Calculated properties

crystal  symmetry  system  method  remark  calculated maximum bandgap in the neighbourhood of the Fermi energy [eV]
PbB4O7  Pmn21  In substituting for Pb, 1 in 4  r²SCAN50  doubtful  4.561